{"formula": "Ta2N (10-10)/Ca3Ti2O7 (110) interface", "xc": "r2SCAN+rVV10", "minimum distance across the interface d_min [Å]": 1.92, "interface dipole [eV]": 1.17}
{"formula": "TiSi2 (111) (Fddd)/trigonal SiO2 (01-11) interface", "xc": "r2SCAN+rVV10", "minimum distance across the interface d_min [Å]": 1.64}
{"formula": "I41/amd Sn(101) on F-43m BAs(111)B", "xc": "r2SCAN+rVV10", "minimum distance across the interface d_min [Å]": 2.24, "interface dipole [eV]": -0.93}
{"formula": "SrAg5 (0001)/Cu2CdGeSe4 (103) interface", "xc": "r2SCAN+rVV10", "minimum distance across the interface d_min [Å]": 2.48, "interface dipole [eV]": -1.36}